Relaxed structures from a DFT study of the reaction B-N-H* + SiH2Cl2 → B-N-SiH2Cl* + HCl (next cycle's ligand exchange; following N-H* + BCl3 → N-BCl2* + HCl and then N-BCl2* + NH3 → N-BCl(NH2)* + HCl and then N-BCl(NH2)* + NH3 → N-B(NH2)2* + HCl; the grafted B is bonded to one NH of the surface) on β-Si3N4(0001) with 6.0 NH2 and 6.0 NH per nm²

They can include metastable forms, forms that only their symmetry keeps from distorting, and reference structures, such as a clean host or a free molecule. Many lattices were held, and may come from another functional. Learned potentials proposed many of the starting structures, and made any amorphous part.

A slab (1 B, 1 Cl, 49 H, 71 N and 46 Si atoms), relaxed in r2SCAN+rVV10 with the first 60 atoms held:
168
Lattice="13.1581 0 0 -6.5791 11.3953 0 0 0 27.5" pbc="T T F"
H 10.907 0.976 6
H 6.859 1.361 6
H 1.971 1.461 6
H 4.328 4.775 6
H 0.28 5.159 6
H 8.55 5.26 6
H -2.251 8.573 6
H 6.859 8.958 6
H 1.971 9.058 6
H 4.546 1.866 6.36
H -0.657 2.727 6.36
H 9.268 3.005 6.359
H -2.033 5.664 6.36
H 5.922 6.525 6.36
H 2.69 6.803 6.359
H 4.546 9.463 6.36
H -0.657 10.323 6.36
H -3.89 10.602 6.359
N 8.772 0 7.197
Si 10.487 0.212 7.197
Si 7.731 1.378 7.197
Si 1.52 2.207 7.197
N -0.203 2.392 7.197
N 4.609 2.426 7.197
N 8.752 2.779 7.197
N 2.193 3.798 7.197
Si 3.908 4.011 7.197
Si 1.152 5.177 7.197
Si 8.099 6.006 7.197
N -1.97 6.225 7.197
N 6.376 6.19 7.197
N 2.173 6.577 7.197
N -4.386 7.597 7.197
Si -2.672 7.809 7.197
Si 7.731 8.975 7.197
Si 1.52 9.804 7.197
N -0.203 9.989 7.197
N 4.609 10.023 7.197
N -4.406 10.375 7.197
N 4.386 0 8.649
N 10.985 1.02 8.649
N 1.97 1.372 8.649
N 6.782 1.406 8.649
Si 5.059 1.591 8.649
Si -1.152 2.42 8.649
Si 9.251 3.586 8.649
N -2.193 3.798 8.649
N 4.406 4.818 8.649
N 0.203 5.205 8.649
N 8.549 5.171 8.649
Si -1.52 5.39 8.649
Si 5.427 6.218 8.649
Si 2.672 7.384 8.649
N 4.386 7.597 8.649
N -2.173 8.617 8.649
N 1.97 8.969 8.649
N 6.782 9.003 8.649
Si 5.059 9.188 8.649
Si -1.152 10.017 8.649
Si -3.908 11.183 8.649
Si 10.491 0.201 10.102
Si 7.738 1.389 10.104
Si 1.505 2.207 10.101
N -0.219 2.392 10.093
N 4.619 2.413 10.096
N 8.759 2.791 10.095
N 2.193 3.799 10.133
Si 3.915 3.997 10.101
Si 1.158 5.189 10.1
Si 8.086 6.005 10.103
N -1.963 6.212 10.093
N 6.361 6.189 10.095
N 2.181 6.59 10.09
N -4.385 7.595 10.131
Si -2.665 7.798 10.102
Si 7.74 8.986 10.1
Si 1.504 9.801 10.107
N -0.22 9.988 10.095
N 4.616 10.01 10.093
N -4.398 10.388 10.092
N 2.192 11.393 10.137
Si 2.671 7.402 11.546
Si 5.08 9.184 11.55
N 4.386 0 11.645
N 10.988 1.003 11.556
N 1.95 1.372 11.553
N 6.798 1.421 11.561
Si 5.078 1.585 11.557
Si -1.166 2.41 11.552
Si 9.244 3.6 11.558
N 10.963 3.799 11.644
N 4.414 4.799 11.558
N 0.212 5.22 11.552
N 8.525 5.171 11.559
Si -1.509 5.387 11.555
Si 5.42 6.206 11.556
N 4.388 7.597 11.646
N -2.169 8.6 11.557
N 1.942 8.968 11.567
N 6.797 9.016 11.552
Si -1.163 10.005 11.558
Si -3.911 11.196 11.553
N -0.157 2.433 12.93
N 4.56 2.446 12.942
N 8.764 2.716 12.939
N 6.416 6.22 12.945
N -2.022 6.251 12.935
N 2.205 6.485 12.918
N -0.159 10.026 12.937
N 4.563 10.054 12.924
N -4.403 10.323 12.935
Si 10.481 0.231 13.025
Si 7.726 1.36 13.026
Si 1.534 2.2 13.016
Si 3.895 4.016 13.013
Si 1.142 5.144 13.008
Si 8.114 6.006 13.024
Si -2.686 7.825 13.021
Si 7.722 8.964 13.02
Si 1.531 9.81 13.041
N 2.193 3.787 13.178
N 8.766 7.598 13.181
N 2.197 11.392 13.205
H 3.005 6.36 13.541
H 4.129 1.81 13.615
H 9.518 2.673 13.627
H -0.49 3.121 13.607
H -2.438 5.619 13.621
H 6.083 6.913 13.618
H -3.646 10.275 13.618
H -0.513 10.681 13.634
H 4.262 9.413 13.651
H 1.823 7.881 14.154
N 10.953 1.126 14.423
N 6.713 1.31 14.425
N 2.091 1.368 14.423
N 4.322 4.929 14.433
N 0.142 5.095 14.412
N 8.677 5.174 14.427
N -2.243 8.725 14.426
N 1.967 8.861 14.409
N 6.717 8.907 14.418
H 1.789 0.412 14.55
H 11.934 1.376 14.46
H 6.035 2.055 14.52
H 5.305 5.157 14.534
H -0.523 5.845 14.543
H 8.369 4.219 14.556
H -1.26 8.91 14.578
H 6.098 9.682 14.61
H 10.675 0.648 15.273
H 7.195 1.147 15.299
H 2.011 1.898 15.282
H 3.976 4.495 15.282
H 0.629 4.876 15.271
H 8.597 5.704 15.286
H -2.697 8.422 15.278
H 7.143 8.549 15.262
H 3.368 7.019 15.582
B 2.721 9.016 15.611
H 2.26 11.044 15.942
N 3.4 7.849 16.169
N 2.845 10.284 16.247
Cl 6.142 6.696 17.107
H 3.279 10.429 17.141
Si 4.37 7.684 17.55
H 4.72 9.018 18.084
H 3.786 6.852 18.625

A slab (1 B, 1 Cl, 49 H, 71 N and 46 Si atoms), relaxed in r2SCAN+rVV10 with the first 60 atoms held:
168
Lattice="13.1581 0 0 -6.5791 11.3953 0 0 0 27.5" pbc="T T F"
H 10.907 0.976 6
H 6.859 1.361 6
H 1.971 1.461 6
H 4.328 4.775 6
H 0.28 5.159 6
H 8.55 5.26 6
H -2.251 8.573 6
H 6.859 8.958 6
H 1.971 9.058 6
H 4.546 1.866 6.36
H -0.657 2.727 6.36
H 9.268 3.005 6.359
H -2.033 5.664 6.36
H 5.922 6.525 6.36
H 2.69 6.803 6.359
H 4.546 9.463 6.36
H -0.657 10.323 6.36
H -3.89 10.602 6.359
N 8.772 0 7.197
Si 10.487 0.212 7.197
Si 7.731 1.378 7.197
Si 1.52 2.207 7.197
N -0.203 2.392 7.197
N 4.609 2.426 7.197
N 8.752 2.779 7.197
N 2.193 3.798 7.197
Si 3.908 4.011 7.197
Si 1.152 5.177 7.197
Si 8.099 6.006 7.197
N -1.97 6.225 7.197
N 6.376 6.19 7.197
N 2.173 6.577 7.197
N -4.386 7.597 7.197
Si -2.672 7.809 7.197
Si 7.731 8.975 7.197
Si 1.52 9.804 7.197
N -0.203 9.989 7.197
N 4.609 10.023 7.197
N -4.406 10.375 7.197
N 4.386 0 8.649
N 10.985 1.02 8.649
N 1.97 1.372 8.649
N 6.782 1.406 8.649
Si 5.059 1.591 8.649
Si -1.152 2.42 8.649
Si 9.251 3.586 8.649
N -2.193 3.798 8.649
N 4.406 4.818 8.649
N 0.203 5.205 8.649
N 8.549 5.171 8.649
Si -1.52 5.39 8.649
Si 5.427 6.218 8.649
Si 2.672 7.384 8.649
N 4.386 7.597 8.649
N -2.173 8.617 8.649
N 1.97 8.969 8.649
N 6.782 9.003 8.649
Si 5.059 9.188 8.649
Si -1.152 10.017 8.649
Si -3.908 11.183 8.649
Si 10.493 0.201 10.102
Si 7.738 1.39 10.104
Si 1.505 2.207 10.102
N -0.219 2.392 10.092
N 4.619 2.413 10.095
N 8.76 2.791 10.095
N 2.194 3.799 10.133
Si 3.915 3.997 10.102
Si 1.159 5.189 10.101
Si 8.086 6.005 10.103
N -1.962 6.213 10.093
N 6.361 6.189 10.094
N 2.182 6.59 10.091
N -4.386 7.596 10.132
Si -2.665 7.798 10.102
Si 7.739 8.986 10.102
Si 1.504 9.802 10.105
N -0.22 9.989 10.093
N 4.617 10.01 10.094
N -4.4 10.389 10.093
N 2.193 11.393 10.141
Si 2.673 7.4 11.548
N 4.383 0.001 11.642
N 10.992 1.002 11.556
N 1.948 1.373 11.555
N 6.797 1.421 11.561
Si 5.077 1.584 11.557
Si -1.165 2.413 11.551
Si 9.245 3.601 11.558
N -2.194 3.801 11.643
N 4.417 4.798 11.557
N 0.215 5.223 11.554
N 8.527 5.173 11.558
Si -1.506 5.388 11.556
Si 5.421 6.205 11.555
N 4.389 7.596 11.643
N -2.169 8.6 11.555
N 1.943 8.968 11.564
N 6.796 9.017 11.556
Si 5.077 9.183 11.552
Si -1.166 10.007 11.553
Si -3.914 11.197 11.555
N -0.154 2.446 12.927
N 4.557 2.445 12.939
N 8.762 2.717 12.938
N 6.421 6.221 12.94
N -2.019 6.253 12.935
N 2.21 6.491 12.923
N -0.162 10.034 12.93
N 4.551 10.045 12.929
N -4.405 10.322 12.938
Si 10.482 0.23 13.022
Si 7.722 1.365 13.029
Si 1.536 2.205 13.018
Si 3.898 4.017 13.014
Si 1.147 5.151 13.013
Si 8.117 6.008 13.022
Si -2.682 7.827 13.021
Si 7.722 8.962 13.023
Si 1.525 9.809 13.031
N 2.196 3.791 13.18
N -4.388 7.599 13.183
N 2.194 11.394 13.216
H 4.128 1.81 13.615
H 9.514 2.676 13.628
H -0.482 3.143 13.599
H -2.43 5.62 13.623
H 3 6.383 13.563
H 6.088 6.913 13.614
H 4.202 9.403 13.636
H -3.648 10.279 13.622
H -0.515 10.694 13.624
H 1.844 7.887 14.186
N 10.971 1.136 14.406
N 6.706 1.311 14.422
N 2.086 1.37 14.425
H 11.946 1.413 14.394
N 4.336 4.924 14.428
N 0.15 5.106 14.419
N 8.68 5.173 14.424
N -2.235 8.727 14.424
N 1.966 8.876 14.405
N 6.717 8.891 14.428
H 6.026 2.049 14.532
H 5.321 5.142 14.529
H -0.507 5.863 14.55
H 1.772 0.417 14.55
H 8.377 4.218 14.562
H -1.252 8.918 14.568
H 6.084 9.66 14.603
H 10.771 0.671 15.282
H 7.138 1.066 15.302
H 1.992 1.899 15.284
H 3.967 4.521 15.281
H 0.638 4.891 15.279
H 8.639 5.705 15.283
H -2.677 8.418 15.28
H 7.202 8.63 15.277
H 2.263 11.172 15.531
B 2.446 9.125 15.723
H 3.018 7.122 16.134
N 2.504 10.486 16.24
N 2.871 8.035 16.534
H 3.274 8.132 17.449
Si 3.161 11.032 17.703
Cl 5.242 11.08 17.673
H 9.305 1.024 17.964
H 2.827 10.115 18.812

A slab (1 B, 1 Cl, 49 H, 71 N and 46 Si atoms), relaxed in r2SCAN+rVV10 with the first 60 atoms held:
168
Lattice="13.1581 0 0 -6.5791 11.3953 0 0 0 27.5" pbc="T T F"
H 10.907 0.976 6
H 6.859 1.361 6
H 1.971 1.461 6
H 4.328 4.775 6
H 0.28 5.159 6
H 8.55 5.26 6
H -2.251 8.573 6
H 6.859 8.958 6
H 1.971 9.058 6
H 4.546 1.866 6.36
H -0.657 2.727 6.36
H 9.268 3.005 6.359
H -2.033 5.664 6.36
H 5.922 6.525 6.36
H 2.69 6.803 6.359
H 4.546 9.463 6.36
H -0.657 10.323 6.36
H -3.89 10.602 6.359
N 8.772 0 7.197
Si 10.487 0.212 7.197
Si 7.731 1.378 7.197
Si 1.52 2.207 7.197
N -0.203 2.392 7.197
N 4.609 2.426 7.197
N 8.752 2.779 7.197
N 2.193 3.798 7.197
Si 3.908 4.011 7.197
Si 1.152 5.177 7.197
Si 8.099 6.006 7.197
N -1.97 6.225 7.197
N 6.376 6.19 7.197
N 2.173 6.577 7.197
N -4.386 7.597 7.197
Si -2.672 7.809 7.197
Si 7.731 8.975 7.197
Si 1.52 9.804 7.197
N -0.203 9.989 7.197
N 4.609 10.023 7.197
N -4.406 10.375 7.197
N 4.386 0 8.649
N 10.985 1.02 8.649
N 1.97 1.372 8.649
N 6.782 1.406 8.649
Si 5.059 1.591 8.649
Si -1.152 2.42 8.649
Si 9.251 3.586 8.649
N -2.193 3.798 8.649
N 4.406 4.818 8.649
N 0.203 5.205 8.649
N 8.549 5.171 8.649
Si -1.52 5.39 8.649
Si 5.427 6.218 8.649
Si 2.672 7.384 8.649
N 4.386 7.597 8.649
N -2.173 8.617 8.649
N 1.97 8.969 8.649
N 6.782 9.003 8.649
Si 5.059 9.188 8.649
Si -1.152 10.017 8.649
Si -3.908 11.183 8.649
Si 10.493 0.2 10.103
Si 7.738 1.391 10.103
Si 1.505 2.208 10.102
N -0.22 2.392 10.093
N 4.618 2.413 10.094
N 8.761 2.791 10.095
N 2.193 3.799 10.133
Si 3.914 3.997 10.101
Si 1.159 5.189 10.101
Si 8.086 6.006 10.102
N -1.962 6.212 10.094
N 6.361 6.189 10.093
N 2.181 6.59 10.092
N -4.386 7.597 10.132
Si -2.665 7.798 10.102
Si 7.738 8.987 10.102
Si 1.505 9.802 10.105
N -0.219 9.989 10.093
N 4.617 10.01 10.095
N -4.4 10.389 10.093
N 2.193 11.394 10.141
N 4.383 0.001 11.641
N 10.993 1.001 11.559
N 1.947 1.374 11.555
N 6.796 1.423 11.558
Si 5.076 1.585 11.555
Si -1.164 2.412 11.553
Si 9.246 3.602 11.557
N -2.194 3.8 11.645
N 4.414 4.799 11.555
N 0.216 5.224 11.555
N 8.529 5.174 11.557
Si -1.505 5.388 11.556
Si 5.42 6.204 11.555
Si 2.672 7.399 11.551
N 4.389 7.594 11.643
N -2.168 8.601 11.555
N 1.945 8.968 11.564
N 6.795 9.018 11.557
Si 5.076 9.181 11.553
Si -1.167 10.008 11.552
Si -3.914 11.198 11.555
N -0.154 2.443 12.93
N 4.554 2.447 12.934
N 8.759 2.72 12.937
N 6.422 6.221 12.938
N -2.017 6.253 12.936
N 2.203 6.501 12.931
N -0.163 10.034 12.928
N 4.544 10.04 12.931
N -4.404 10.322 12.937
Si 10.482 0.227 13.024
Si 7.718 1.368 13.027
Si 1.537 2.208 13.017
Si 3.898 4.02 13.015
Si 1.147 5.156 13.015
Si 8.118 6.008 13.021
Si -2.681 7.827 13.021
Si 7.723 8.961 13.021
Si 1.525 9.808 13.028
N 8.77 0.001 13.209
N 2.195 3.795 13.181
N -4.386 7.598 13.182
H 4.133 1.813 13.615
H 9.506 2.683 13.632
H -0.483 3.143 13.598
H -2.433 5.62 13.621
H 2.991 6.396 13.575
H 6.085 6.906 13.616
H 4.179 9.402 13.635
H -3.645 10.277 13.619
H -0.515 10.699 13.618
H 1.847 7.908 14.248
N 10.972 1.12 14.416
N 6.703 1.314 14.416
N 2.09 1.372 14.423
H 11.944 1.405 14.404
N 4.337 4.928 14.421
N 0.148 5.101 14.42
N 8.679 5.175 14.425
N -2.236 8.727 14.425
N 1.967 8.905 14.426
N 6.718 8.894 14.425
H 1.777 0.418 14.548
H 6.024 2.051 14.542
H 5.318 5.145 14.543
H 8.369 4.224 14.57
H -0.52 5.846 14.565
H -1.253 8.918 14.571
H 6.075 9.659 14.583
H 10.767 0.67 15.301
H 7.093 0.997 15.293
H 2.007 1.899 15.283
H 3.929 4.58 15.279
H 0.616 4.841 15.277
H 8.642 5.712 15.281
H -2.679 8.418 15.28
H 7.203 8.649 15.278
H 2.218 11.264 15.361
B 2.151 9.257 15.799
N 2.229 10.659 16.182
H 2.243 7.266 16.542
N 2.256 8.241 16.786
H 8.623 1.337 17.749
Si 2.589 11.36 17.68
H 2.397 8.41 17.766
Cl 11.211 0.163 18.01
H 2.096 10.511 18.784

A slab (1 B, 1 Cl, 49 H, 71 N and 46 Si atoms), relaxed in r2SCAN+rVV10 with the first 60 atoms held:
168
Lattice="13.1581 0 0 -6.5791 11.3953 0 0 0 27.5" pbc="T T F"
H 10.907 0.976 6
H 6.859 1.361 6
H 1.971 1.461 6
H 4.328 4.775 6
H 0.28 5.159 6
H 8.55 5.26 6
H -2.251 8.573 6
H 6.859 8.958 6
H 1.971 9.058 6
H 4.546 1.866 6.36
H -0.657 2.727 6.36
H 9.268 3.005 6.359
H -2.033 5.664 6.36
H 5.922 6.525 6.36
H 2.69 6.803 6.359
H 4.546 9.463 6.36
H -0.657 10.323 6.36
H -3.89 10.602 6.359
N 8.772 0 7.197
Si 10.487 0.212 7.197
Si 7.731 1.378 7.197
Si 1.52 2.207 7.197
N -0.203 2.392 7.197
N 4.609 2.426 7.197
N 8.752 2.779 7.197
N 2.193 3.798 7.197
Si 3.908 4.011 7.197
Si 1.152 5.177 7.197
Si 8.099 6.006 7.197
N -1.97 6.225 7.197
N 6.376 6.19 7.197
N 2.173 6.577 7.197
N -4.386 7.597 7.197
Si -2.672 7.809 7.197
Si 7.731 8.975 7.197
Si 1.52 9.804 7.197
N -0.203 9.989 7.197
N 4.609 10.023 7.197
N -4.406 10.375 7.197
N 4.386 0 8.649
N 10.985 1.02 8.649
N 1.97 1.372 8.649
N 6.782 1.406 8.649
Si 5.059 1.591 8.649
Si -1.152 2.42 8.649
Si 9.251 3.586 8.649
N -2.193 3.798 8.649
N 4.406 4.818 8.649
N 0.203 5.205 8.649
N 8.549 5.171 8.649
Si -1.52 5.39 8.649
Si 5.427 6.218 8.649
Si 2.672 7.384 8.649
N 4.386 7.597 8.649
N -2.173 8.617 8.649
N 1.97 8.969 8.649
N 6.782 9.003 8.649
Si 5.059 9.188 8.649
Si -1.152 10.017 8.649
Si -3.908 11.183 8.649
Si 10.493 0.2 10.103
Si 7.737 1.385 10.103
Si 1.504 2.207 10.102
N -0.221 2.391 10.095
N 4.621 2.413 10.097
N 8.757 2.79 10.094
N 2.194 3.798 10.133
Si 3.916 3.997 10.102
Si 1.161 5.189 10.1
Si 8.086 6.011 10.099
N -1.962 6.211 10.094
N 6.361 6.191 10.094
N 2.182 6.592 10.093
N -4.385 7.599 10.129
Si -2.664 7.798 10.102
Si 7.739 8.987 10.101
Si 1.505 9.802 10.106
N -0.219 9.988 10.092
N 4.62 10.011 10.096
N -4.399 10.389 10.093
N 2.193 11.392 10.135
Si 9.242 3.606 11.546
N 4.384 0 11.644
N 10.984 1.002 11.557
N 1.949 1.372 11.555
N 6.798 1.41 11.559
Si 5.079 1.584 11.558
Si -1.168 2.407 11.555
N 4.416 4.799 11.558
N 0.215 5.215 11.552
N 8.535 5.182 11.552
Si -1.505 5.385 11.554
Si 5.418 6.208 11.555
Si 2.671 7.404 11.552
N 4.39 7.6 11.65
N -2.166 8.599 11.555
N 1.948 8.974 11.565
N 6.8 9.012 11.556
Si 5.082 9.187 11.556
Si -1.163 10.007 11.552
Si -3.912 11.196 11.554
N 10.96 3.799 11.651
N -0.153 2.439 12.931
N 4.569 2.448 12.943
N 8.721 2.734 12.92
N 6.42 6.217 12.941
N -2.014 6.251 12.935
N 2.201 6.488 12.916
N -0.157 10.029 12.926
N 4.58 10.065 12.935
N -4.402 10.32 12.936
Si 10.48 0.231 13.034
Si 7.715 1.357 13.032
Si 1.539 2.2 13.018
Si 3.9 4.018 13.016
Si 1.149 5.144 13.009
Si 8.116 6.011 13.015
Si -2.675 7.826 13.021
Si 7.728 8.959 13.021
Si 1.531 9.805 13.044
N 8.775 0.002 13.212
N 2.198 3.786 13.179
N -4.38 7.594 13.18
H 4.143 1.813 13.621
H -0.471 3.145 13.599
H -2.402 5.615 13.631
H 2.974 6.413 13.58
H 6.088 6.91 13.616
H -3.647 10.282 13.622
H -0.526 10.663 13.633
H 9.33 2.932 13.704
H 4.296 9.432 13.678
H 1.702 7.892 14.223
N 6.739 1.313 14.445
H 11.984 1.342 14.419
N 2.088 1.366 14.426
N 4.328 4.923 14.434
N 0.149 5.096 14.418
N 8.649 5.169 14.438
N -2.229 8.721 14.427
N 1.925 8.866 14.421
N 6.729 8.879 14.425
N 11.036 0.985 14.486
H 5.308 5.155 14.542
H -0.497 5.864 14.545
H 1.774 0.413 14.555
H 6.042 2.023 14.606
H -1.245 8.896 14.585
H 6.112 9.654 14.625
H 8.156 4.313 14.661
H 10.456 1.691 14.921
H 7.124 0.931 15.296
H 1.999 1.896 15.284
H 3.959 4.515 15.286
H 0.654 4.905 15.275
H 8.683 5.766 15.255
H -2.691 8.433 15.279
H 7.201 8.584 15.27
H 2.533 11.073 15.537
B 2.671 9.035 15.635
H 3.261 6.994 15.869
N 2.915 10.362 16.151
N 3.196 7.898 16.308
H 5.599 10.578 16.513
Si 4.26 10.912 17.042
H 3.639 7.951 17.21
H 10.714 0.954 17.355
Cl 4.263 9.933 18.885
